According to r2SCAN, Au4AgIn (space group C2/m) (+0.8% uniaxial strain along [001]) has a volume per atom of 18.1 Å³ per atom.
According to SG4, ordered Ga0.5Al0.5P0.75Sb0.25 (space group C2) has an isotropic aggregate V_P of 5.870 km s⁻¹, a transverse acoustic velocity v_T in polycrystalline form of 3.294 km s⁻¹ and an elastic Debye temperature θ_D of 389.6 K.